Calculated properties

trigonal Nb2PdTe6 (P-31m, trigonal), (0001)-oriented surface | r2SCAN+rVV10 | surface energy 0.19 J/m²